{"compound": "CdZnSe2", "space_group": "Pmn21", "system": "N on Se's site, site 2a at 0 0.44 0.13, in the growth that favours it most", "method": "r2SCAN+rVV10 with HSE06 band edges", "formation energy with the Fermi level at midgap [eV]": 2.31}
{"compound": "SnGeTe2", "space_group": "R3m, rhombohedral", "system": "H at an interstitial site (H(i)), under the most favorable growth conditions for the defect", "method": "r2SCAN+rVV10 with HSE06 band edges", "formation energy with the Fermi level at midgap [eV]": 0.77}
{"compound": "Ba2AsSe3Br", "space_group": "Pnma, orthorhombic", "system": "Nd dopant on a Ba site (Nd(Ba)), crystallographic site 4c, frac. coords. [0.16, 0.25, 0.69]", "method": "r2SCAN+rVV10 with HSE06 band edges", "remark": "further charges may be stable; 4f levels left out", "transition level ε(-1/+1) measured from the VBM [eV]": 1.94, "transition level ε(-1/+1) measured down from the CBM [eV]": 0.66}
{"compound": "Cu3InO6", "space_group": "Cmmm", "system": "Cu and In on each other's sites, charge: 0", "method": "r2SCAN meta-GGA", "energy cost of swapping two nearby atoms [eV]": 0.82}
{"compound": "monoclinic Sr2ScSbO6", "system": "Zr dopant on a Sc site (Zr(Sc))", "method": "r2SCAN with HSE06 band edges", "N_unpaired (q = +1)": 0.00, "N_unpaired (q = 0)": 1, "N_unpaired (q = -1)": 0.00}
{"compound": "wurtzite ZnO", "system": "Na–Al complex (Na(Zn)–Al(Zn))", "method": "HSE06 hybrid DFT", "remark": "a level of Na_Zn may be missing", "binding energy Eb (energy cost of separating the pair) for Fermi energy at the valence band edge [eV]": 0.60, "binding energy Eb (energy cost of separating the pair) for Fermi energy at mid-gap [eV]": 0.60, "binding energy Eb (energy cost of separating the pair) for Fermi energy at the conduction band edge [eV]": 0.60, "binding energy Eb (energy cost of separating the pair) for neutral defects [eV]": 3.13}
{"compound": "C-type Dy2O3", "system": "P dopant on a Dy site (P(Dy)), Wyckoff position 24d at (0.28, 0, 0.25)", "method": "DD-RSH-CAM", "remark": "further charges may be stable; 4f levels left out", "transition level ε(0/+2) measured from the VBM [eV]": 4.94, "transition level ε(0/+2) measured down from the CBM [eV]": 1.97}
{"compound": "Nd2Mn3Sb4S12", "space_group": "P-1, triclinic", "system": "(01-1)-oriented surface, top layer S, then Sb and, on the other side, top layer S, then S", "method": "r2SCAN meta-GGA", "mean specific surface energy [J m⁻²]": 0.36, "surface LUMO depth below the bulk conduction band minimum [eV]": 0.92, "average tensile surface stress (τ11 + τ22)/2 [N/m]": 0.5}